DFT results

Q: What does LDA give for rhombohedral lead germanide (Pb3Ge7) (R3m, #160)?
A: The volume is 25.8 A^3/atom.

Q: What does PBEsol+SOC give for orthorhombic intermetallic TiPt5 (Cmmm, #65)?
A: The density of electronic states g(E) within roughly 0.2 eV on either side of the Fermi level is 0.790 states/eV per atom.

Q: What does PET-OMat-S (machine-learned potential) give for rhombohedral magnesium mercury zinc sulfide (MgHgZn2S4) (R3m, #160)?
A: The softest optical mode frequency at q = 0 (negative if unstable) is 32.49 1/cm, the Tr(κ_L)/3 at room temperature is 2.988 W/m-K, the in-plane (⊥ c) lattice thermal conductivity at room temperature is 3.995 W/m-K, the κ_L,c(300 K) is 0.972 W/m-K and the Tr(κ_L)/3 at room temperature with zero isotopic mass variance is 3.074 W/m-K.

Q: What does SOGGA give for Li2RuGa3 (R-3m)?
A: The volume is 15.8 A^3/atom.